Task: estimate the LAK on r2SCAN geometries result for an O atom (bonded to 3 Ga; 3.81 Å from the defect) at an O vacancy holding two H (charge 0; as two H on metals; the missing O was bonded to 2 In and 2 Ga; nearest metals Ga at 2.2 Å, Ga at 2.2 Å, In at 2.3 Å, In at 2.8 Å and In at 3.4 Å) in amorphous InGaO_x (In/Ga = 1/1) (remark: such values missed their lab check; a learned potential made the glass).
Answer: NQCC C_Q for ¹⁷O 4.53 MHz

Task: estimate the LAK on r2SCAN geometries result for an O atom (bonded to 2 Ga and 2 Zn; 3.78 Å from the defect) at interstitial H (charge +1; as a hydroxyl; nearest metals Ga at 2.3 Å, Zn at 2.4 Å, Zn at 2.4 Å, Ga at 2.7 Å and Ga at 3.0 Å) in amorphous In-Ga-Zn oxide (In:Ga:Zn = 1:4:1) (remark: such values missed their lab check; a learned potential made the glass).
Answer: NQCC C_Q for ¹⁷O 2.94 MHz

Q: What does HSE06 on r2SCAN geometries give for an O atom (bonded to 1 In and 2 Ga; 3.16 Å from the defect) at an O vacancy with one H 2.7 Å away (charge -1; as H on metal; the missing O was bonded to 1 Ga and 2 Zn; the metals nearest to the vacant site are Ga at 1.4 Å, Zn at 1.8 Å, Ga at 2.9 Å, Zn at 3.4 Å and Ga at 3.7 Å) in InGaZnO4 (amorphous, low density, 5.53 g/cm³) (remark: such values missed their lab check; a learned potential made the glass; metals trap two of the electrons, and in HSE06 such forms are almost never as stable as charge +1)?
A: The NQCC C_Q for ¹⁷O is 5.74 MHz.

Q: What does LAK on r2SCAN geometries give for an O atom (bonded to 1 In and 2 Ga; 3.99 Å from the defect) at interstitial H (charge -1; as H on metal; nearest metals Ga at 1.5 Å, Ga at 2.6 Å, Ga at 2.7 Å, In at 2.8 Å and Ga at 3.1 Å) in amorphous In-Ga oxide (In:Ga = 1:5) (remark: such values missed their lab check; a learned potential made the glass; usually not the lowest form at this charge; includes a lasting rearrangement of the glass; the sign means little, as η is near 1)?
A: The NQCC C_Q for ¹⁷O is 2.67 MHz.